DFT results

CuIn3As2Se2 (P-4m2) | PET-OMAD-S (machine-learned potential) | volume 26 Å³/atom
cesium titanium selenide Cs2TiSe3 (Cmcm), +1% biaxial strain in the (010) plane | DFT-r2SCAN (remark: without LO-TO splitting) | highest Γ-point phonon frequency 355 cm-1
intermetallic Rh2PdZn3 (P4/mmm) | DFT-HSE06 (remark: without LO-TO splitting) | highest Γ-point phonon frequency 222 cm-1
SnGe7Si4 (P1), +0.8% biaxial strain in the (001) plane | HISS+SOC | volume 23 Å³/atom
calcium iron ruthenium germanide CaFeRuGe2 (I-4m2) | PET-OMat-S (machine-learned potential) | isotropic shear modulus μ (Hill approximation) 40.16 GPa | aggregate Young's modulus Y (VRH) 105.5 GPa | elastic modulus C11 142.0 GPa | elastic modulus C12 55.55 GPa | elastic modulus C13 82.46 GPa | elastic modulus C33 121.5 GPa
intermetallic Ti2Pd (P4/nmm) | DFT-PBEsol | formation energy from the elements -0.3 eV per atom
intermetallic Mn2FeZn (P4/mmm) | BEEF-vdW | formation energy from the elements 0.1 eV per atom
intermetallic Ti2Ni (I4/mmm), -1.2% biaxial strain in the (001) plane | HISS | D(E) averaged from about 0.2 eV below to about 0.2 eV above EF 0.513 states/eV per atom | Fermi velocity averaged over the Fermi surface 5.300 10⁵ m/s | strain-induced change in total energy 1.959 meV per atom | half-trace of the in-plane stress tensor (compression negative) -1.973 GPa
SnSe2 (tin(IV) selenide) (Fdd2) | DFT (LDA) (remark: doubtful: it includes the strain energy of another functional's geometry) | formation energy from the elements -0.2 eV per atom [measured: SnSe2 (P-3m1): formation enthalpy -124.7 kJ/mol (298 K)]
Pb6CdSTe6 (R3m), +1.5% biaxial strain in the (0001) plane | DFT-HSE06 | a 4.577 Å | lattice parameter c 75.93 Å | ρ_calc 7.788 g/cm³ | average distance from each atom to its closest neighbor 3.173 Å | d_min(Pb–first shell) 3.051 Å | longest Pb–X distance (X = first-shell neighbor) 3.268 Å
intermetallic Ir5In (P-62m) | DFT-PBEsol | lowest optical-branch frequency at the BZ center (negative for an imaginary mode) 102.2 cm-1 | 300 K lattice-scattering resistivity in the basal plane 35.74 μΩ cm | ρc (phonon-limited, 300 K) 26.47 μΩ cm | total EPC strength λ 0.383 | electron mean free path at 300 K 3.995 nm
Sr2Si3Al (P-6m2) | DFT-PBEsol | bulk elastic modulus 54 GPa
L10 NbIr | DFT-PBEsol | lowest optical-branch frequency at the BZ center (negative for an imaginary mode) 151.3 cm-1
intermetallic Ba2SrPd6Sn3 (C2/m) | BLYP | volume 27 Å³/atom
TiZrNi2 (Amm2), on the lattice of ScZrNi2 | DFT-HSE06 | D(E) averaged from about 0.2 eV below to about 0.2 eV above EF 0.681 states/eV per atom | Fermi velocity averaged over the Fermi surface 3.148 10⁵ m/s
TiPd2In (Fm-3m) | optB88-vdW | lowest optical-branch frequency at the BZ center (negative for an imaginary mode) 85.72 cm-1